DFT results

| Compound | Symmetry | System | Theory | Remark | Result |
|---|---|---|---|---|---|
| In<sub>3</sub>GaP<sub>4</sub> (010) | Cm, no. 8 | d<sub>slab</sub> = 4.1 Å | r2SCAN+rVV10 | - | electron affinity 3.57 eV |
| Ti<sub>2</sub>Ni<sub>2</sub>GeSi | Pmn2<sub>1</sub>, no. 31 | - | MACE-MPA-0 (machine-learned potential) | - | volume 13.7 Å³/atom |
| V2RuCoGe2 (100) | Pmn21, no. 31 | 9.4 Å thick film | LDA | doubtful: it includes the strain energy of another functional's geometry | surface energy 2.20 J/m2 |
| K3P | P63/mmc | neutral K vacancy (9-fold site), 24-atom cell | LDA | doubtful | net spin moment of the cell 1 μB |
| HfZrS4 | C2/m | sheet, 2 layers | PBE+D3(BJ) | - | cleavage energy 0.42 J/m2 |
| NbZr<sub>2</sub>TiSi<sub>4</sub> | Pm, no. 6 | - | LDA | - | density of states within about 0.4 eV of the Fermi level 0.441 states/eV per atom |
| SiC | P6<sub>3</sub>/mmc, no. 194 | neutral silicon-site vacancy (V<sub>Si</sub>), in the silicon-rich limit, using a cell of 48 atoms | PBE | - | defect formation energy 1.65 eV |
| NaLaOSe (11-20) | R3m, no. 160 | d<sub>slab</sub> = 16.0 Å | PBE0@PBE | - | calculated smallest direct gap 3.246 eV |